Calculated properties

bismuth antimonide (Pmma); HSE; calculated band gap with SOC 0.00 eV
Sr2RhPdSn4 (Amm2); r²SCAN; calculated band gap with SOC 0.00 eV
SnIrS3 (tin iridium sulfide) (P21/m); HSE; calculated band gap with SOC 0.00 eV
AgTi2Te4 (silver titanium telluride) (P2/m); r2SCAN+rVV10; calculated band gap with SOC 0.00 eV
Ba-Pt-In-Bi compound Ba2Pt4InBi3 (P-4m2); r2SCAN+rVV10; calculated band gap with SOC 0.00 eV
Ba3Sb2F (Cmcm); HSE; calculated band gap with SOC 0.00 eV
Li-Ce-Bi compound LiCeBi2 (P4/nmm); r2SCAN+rVV10; calculated band gap with SOC 0.00 eV
Sr2Ir4SnAs3 (strontium iridium tin arsenide) (P-4m2); r²SCAN; calculated band gap with SOC 0.00 eV
LaFe4Sn6 (I-42m); r²SCAN; calculated band gap with SOC 0.00 eV
Ca-Ag-Sn compound Ca3Ag4Sn4 (Immm); r²SCAN; calculated band gap with SOC 0.00 eV
Y-Ir-Zn-Ga compound Y2Ir3ZnGa4 (P-4m2); r²SCAN; calculated band gap with SOC 0.00 eV
La-Ir-Au compound La4Ir2Au (R-3m); r2SCAN+rVV10; calculated band gap with SOC 0.00 eV
CdSnSbAs (I212121); r2SCAN+rVV10; calculated band gap with SOC 0.00 eV
Hf3Ga4 (Cmcm); r²SCAN; calculated band gap with SOC 0.00 eV
Ni-Ir compound Ni5Ir3 (Cmmm); r²SCAN; calculated band gap with SOC 0.00 eV
Y4SnSe2 (yttrium tin selenide) (Cmcm); r2SCAN+rVV10; calculated band gap with SOC 0.00 eV
Sr-Pd-Au-Sn compound SrPdAuSn2 (P4/nmm); r²SCAN; calculated band gap with SOC 0.00 eV
Ba3TaNb4O15 (barium tantalum niobium oxide) (P4/mbm); r²SCAN; calculated band gap with SOC 0.00 eV
Ba2IrGaN (barium iridium gallium nitride) (P4/mmm); r2SCAN+rVV10; calculated band gap with SOC 0.00 eV
LaPtAl4 (Cmcm); r²SCAN; calculated band gap with SOC 0.00 eV
Rb3Ag2PbCl9 (P-3m1); HSE; calculated band gap with SOC 0.00 eV
Cu-Au-Al compound Cu2AuAl (P4/mmm); r²SCAN; calculated band gap with SOC 0.00 eV
Zr3CoIr2Ga2Al (Amm2); r²SCAN; calculated band gap with SOC 0.00 eV
Sr4HfTi3O12 (strontium hafnium titanium oxide) (Cmmm); r²SCAN; calculated band gap with SOC 2.29 eV